Computed values

- V_O in a-In-Ga-O (In:Ga = 2:1): hybrid DFT (HSE06) (remark: a learned potential made the glass; not checked against measurements; the RPA puts such levels lower in energy; some of its traps are shallow in r2SCAN, and may ionise in a larger cell) SD over samples of the (+2/0) charge-transition level between the most stable sites of each charge 0.09 eV
- H_i in a-In-Ga-Zn-O (In:Ga:Zn = 4:2:3): HSE06 (relaxed in HSE06) (remark: a learned potential made the glass; not checked against measurements; the RPA puts such levels lower in energy) σ[ε(+1/-1)] across samples (lowest-energy site for each q, only the hydride for q = -1) 0.19 eV
- interstitial H in amorphous In-Ga oxide (In:Ga = 1:1): hybrid DFT (HSE06) (remark: a learned potential made the glass; not checked against measurements; the RPA puts such levels lower in energy; some of its traps are shallow in r2SCAN, and may ionise in a larger cell) SD over samples of the (+1/-1) charge-transition level between the most stable sites of each charge 0.21 eV
- H_i in a-In-Ga-Zn-O (In:Ga:Zn = 3:1:2): DFT (r2SCAN) (remark: a learned potential made the glass; not checked against measurements; the RPA puts such levels lower in energy) σ[ε(+1/-1)] across samples (lowest-energy site for each q, only the hydride for q = -1) 0.12 eV
- an O vacancy in amorphous InGaZnO4 (cooled at 270 K/ps): HSE06 (relaxed in HSE06) (remark: a learned potential made the glass; not checked against measurements; the RPA puts such levels lower in energy) SD over samples of the (+2/0) charge-transition level between the most stable sites of each charge 0.21 eV
- oxygen vacancy in amorphous In–Ga–Zn–O (In:Ga:Zn = 3:1:1): DFT (r2SCAN) (remark: a learned potential made the glass; not checked against measurements; the RPA puts such levels lower in energy; some of its traps are shallow in r2SCAN, and may ionise in a larger cell) SD over samples of the (+2/0) charge-transition level between the most stable sites of each charge 0.22 eV
- an O vacancy in amorphous Ga-Zn oxide (Ga:Zn = 1:2): hybrid DFT (HSE06) (remark: a learned potential made the glass; not checked against measurements; the RPA puts such levels lower in energy) SD over samples of the (+2/0) charge-transition level between the most stable sites of each charge 0.17 eV
- H_i in a-In-Ga-Zn-O (In:Ga:Zn = 4:1:1): HISS (remark: a learned potential made the glass; not checked against measurements) σ[ε(+1/-1)] across samples (lowest-energy site for each q, only the hydride for q = -1) 0.22 eV
- interstitial H in non-crystalline In-Zn oxide of metal ratio In:Zn = 5:1: DFT (r2SCAN) (remark: a learned potential made the glass; not checked against measurements; the RPA puts such levels lower in energy; some of its traps are shallow in r2SCAN, and may ionise in a larger cell) SD over samples of the (+1/-1) charge-transition level between the most stable sites of each charge 0.23 eV
- H_i in a-In-Ga-Zn-O (In:Ga:Zn = 1:1:4): HISS (remark: a learned potential made the glass; not checked against measurements) σ[ε(+1/-1)] across samples (lowest-energy site for each q, only the hydride for q = -1) 0.16 eV
- H_i in a-In-Ga-Zn-O (In:Ga:Zn = 1:1:2): DFT (r2SCAN) (remark: a learned potential made the glass; not checked against measurements; the RPA puts such levels lower in energy) σ[ε(+1/-1)] across samples (lowest-energy site for each q, only the hydride for q = -1) 0.13 eV
- H_i in a-In-Ga-Zn-O (In:Ga:Zn = 2:1:2): HSE06 (relaxed in HSE06) (remark: a learned potential made the glass; not checked against measurements; the RPA puts such levels lower in energy; some of its traps are shallow in r2SCAN, and may ionise in a larger cell) SD over samples of the (+1/-1) charge-transition level between the most stable sites of each charge 0.10 eV
- interstitial H in non-crystalline In-Ga oxide of metal ratio In:Ga = 3:1: HSE06 (relaxed in HSE06) (remark: a learned potential made the glass; not checked against measurements; the RPA puts such levels lower in energy) σ[ε(+1/-1)] across samples (lowest-energy site for each q, only the hydride for q = -1) 0.14 eV
- interstitial H in amorphous Ga2O3: HSE06 (relaxed in HSE06) (remark: a learned potential made the glass; not checked against measurements; the RPA puts such levels lower in energy) σ[ε(+1/-1)] across samples (lowest-energy site for each q, only the hydride for q = -1) 0.18 eV, SD over samples of the (+1/-1) charge-transition level between the most stable sites of each charge 0.15 eV
- interstitial H in amorphous In-Ga-Zn oxide (In:Ga:Zn = 2:3:1): hybrid DFT (HSE06) (remark: a learned potential made the glass; not checked against measurements; the RPA puts such levels lower in energy) σ[ε(+1/-1)] across samples (lowest-energy site for each q, only the hydride for q = -1) 0.09 eV
- V_O in a-In-Ga-O (In:Ga = 1:2): HISS (remark: a learned potential made the glass; not checked against measurements) SD over samples of the (+2/0) charge-transition level between the most stable sites of each charge 0.16 eV
- interstitial H in amorphous In-Ga-Zn oxide (In:Ga:Zn = 2:1:3): HSE06 (relaxed in HSE06) (remark: a learned potential made the glass; not checked against measurements; the RPA puts such levels lower in energy) σ[ε(+1/-1)] across samples (lowest-energy site for each q, only the hydride for q = -1) 0.13 eV
- interstitial H in non-crystalline In-Ga oxide of metal ratio In:Ga = 1:5: HISS (remark: a learned potential made the glass; not checked against measurements) σ[ε(+1/-1)] across samples (lowest-energy site for each q, only the hydride for q = -1) 0.19 eV, SD over samples of the (+1/-1) charge-transition level between the most stable sites of each charge 0.21 eV
- an O vacancy in amorphous Ga-Zn oxide (Ga:Zn = 1:5): DD-PBE0 (remark: a learned potential made the glass; not checked against measurements) SD over samples of the (+2/0) charge-transition level between the most stable sites of each charge 0.16 eV
- interstitial H in non-crystalline In-Zn oxide of metal ratio In:Zn = 2:1: HSE06 (relaxed in HSE06) (remark: a learned potential made the glass; not checked against measurements; the RPA puts such levels lower in energy; some of its traps are shallow in r2SCAN, and may ionise in a larger cell) SD over samples of the (+1/-1) charge-transition level between the most stable sites of each charge 0.12 eV
- interstitial H in non-crystalline In-Zn oxide of metal ratio In:Zn = 1:2: HISS (remark: a learned potential made the glass; not checked against measurements) σ[ε(+1/-1)] across samples (lowest-energy site for each q, only the hydride for q = -1) 0.11 eV
- an O vacancy in amorphous In2O3: HISS (remark: a learned potential made the glass; not checked against measurements; some of its traps are shallow in r2SCAN, and may ionise in a larger cell) SD over samples of the (+2/0) charge-transition level between the most stable sites of each charge 0.15 eV
- an O vacancy in amorphous In-Zn oxide (In:Zn = 1:5): HSE06 (relaxed in HSE06) (remark: a learned potential made the glass; not checked against measurements; the RPA puts such levels lower in energy; some of its traps are shallow in r2SCAN, and may ionise in a larger cell) SD over samples of the (+2/0) charge-transition level between the most stable sites of each charge 0.20 eV
- H_i in a-In-Ga-Zn-O (In:Ga:Zn = 5:1:3): HSE06 (relaxed in HSE06) (remark: a learned potential made the glass; not checked against measurements; the RPA puts such levels lower in energy; some of its traps are shallow in r2SCAN, and may ionise in a larger cell) SD over samples of the (+1/-1) charge-transition level between the most stable sites of each charge 0.07 eV
- H_i in a-In-Ga-Zn-O (In:Ga:Zn = 10:1:1): DD-PBE0 (remark: a learned potential made the glass; not checked against measurements; some of its traps are shallow in r2SCAN, and may ionise in a larger cell) SD over samples of the (+1/-1) charge-transition level between the most stable sites of each charge 0.11 eV
- H_i in a-In-Ga-Zn-O (In:Ga:Zn = 2:2:1): DFT (r2SCAN) (remark: a learned potential made the glass; not checked against measurements; the RPA puts such levels lower in energy; some of its traps are shallow in r2SCAN, and may ionise in a larger cell) SD over samples of the (+1/-1) charge-transition level between the most stable sites of each charge 0.20 eV
- oxygen vacancy in amorphous In–Ga–Zn–O (In:Ga:Zn = 2:1:1): DD-PBE0 (remark: a learned potential made the glass; not checked against measurements) SD over samples of the (+2/0) charge-transition level between the most stable sites of each charge 0.14 eV
- V_O in a-In-Zn-O (In:Zn = 1:1): HSE06 (relaxed in HSE06) (remark: a learned potential made the glass; not checked against measurements; the RPA puts such levels lower in energy; some of its traps are shallow in r2SCAN, and may ionise in a larger cell) SD over samples of the (+2/0) charge-transition level between the most stable sites of each charge 0.12 eV
- H_i in a-In-Ga-Zn-O (In:Ga:Zn = 1:3:6): DD-PBE0 (remark: a learned potential made the glass; not checked against measurements) σ[ε(+1/-1)] across samples (lowest-energy site for each q, only the hydride for q = -1) 0.19 eV
- interstitial H in non-crystalline Ga-Zn oxide of metal ratio Ga:Zn = 1:1: HSE06 (relaxed in HSE06) (remark: a learned potential made the glass; not checked against measurements; the RPA puts such levels lower in energy) σ[ε(+1/-1)] across samples (lowest-energy site for each q, only the hydride for q = -1) 0.15 eV, SD over samples of the (+1/-1) charge-transition level between the most stable sites of each charge 0.14 eV
- oxygen vacancy in amorphous In–Ga–Zn–O (In:Ga:Zn = 1:4:1): HSE06 (relaxed in HSE06) (remark: a learned potential made the glass; not checked against measurements; the RPA puts such levels lower in energy) SD over samples of the (+2/0) charge-transition level between the most stable sites of each charge 0.19 eV
- an O vacancy in amorphous In-Ga-Zn oxide (In:Ga:Zn = 1:2:1): hybrid DFT (HSE06) (remark: a learned potential made the glass; not checked against measurements; the RPA puts such levels lower in energy) SD over samples of the (+2/0) charge-transition level between the most stable sites of each charge 0.18 eV